DFT results

Crystal & Case & Method & Remark & Transition-state energy relative to that on the clean surface, both referenced to the gas phase [eV] \\
\hline
the reaction RuO4* → RuO3* + O* on Ru(0001) precovered with 5.9 NH per nm² & 1.02 nm² cell & RPBE//rev-vdW-DF2 & the clean surface's value is doubtful & 0.75 \\
dissociation of Mo(N(CH$_3$)$_2$)4* into Mo(CH$_3$NCH$_2$)(N(CH$_3$)$_2$)3* and H* on Mo(110) with 11.4 preadsorbed O atoms per nm² & supercell area of 1.75 nm² & optB88-vdW//rev-vdW-DF2 & the same calculation in rev-vdW-DF2 missed its lab check on clean surfaces' barriers; the layer has a lower arrangement that the search missed; it binds differently on the clean surface & 1.72 \\